Calculated properties

an adlayer of dmbd on Ru(10-11), 1.59 nm² cell, dmbd: 2,3-dimethylbutadiene / r2SCAN+rVV10//rev-vdW-DF2 (remark: not checked against measurements) / mean adsorption energy per adsorbate (negative if bound) (0.6 per nm²): -3.14 eV / mean adsorption energy per adsorbate (negative if bound) (1.3 per nm²): -3.09 eV / mean adsorption energy per adsorbate (negative if bound) (1.9 per nm²): -2.97 eV / mean adsorption energy per adsorbate (negative if bound) (2.5 per nm²): -2.88 eV / mean adsorption energy per adsorbate (negative if bound) (3.2 per nm²): -2.30 eV / mean adsorption energy per adsorbate (negative if bound) (3.8 per nm²): -1.89 eV
CH₃* on Mo(321), A = 1.11 nm² / optB88-vdW//rev-vdW-DF2 / mean adsorption energy per adsorbate (negative if bound) (0.9 per nm²): -2.76 eV / mean adsorption energy per adsorbate (negative if bound) (3.6 per nm²): -2.66 eV / mean adsorption energy per adsorbate (negative if bound) (5.4 per nm²): -2.55 eV / mean adsorption energy per adsorbate (negative if bound) (7.2 per nm²): -2.51 eV / mean adsorption energy per adsorbate (negative if bound) (9.0 per nm²): -2.35 eV / mean adsorption energy per adsorbate (negative if bound) (9.9 per nm²): -2.22 eV
C₂H₄* on Ir(111), A = 1.03 nm² / r2SCAN+rVV10//rev-vdW-DF2 (remark: at best metastable in rev-vdW-DF2; a forced packing, past saturation) / mean adsorption energy per adsorbate (negative if bound) (8.7 per nm²): 0.29 eV
C₆H₆ adsorbed on Si-terminated tetragonal MoSi₂(112), A = 1.65 nm² / rev-vdW-DF2 (remark: not checked against measurements; at best metastable in rev-vdW-DF2) / mean adsorption energy per adsorbate (negative if bound) (2.4 per nm²): -0.61 eV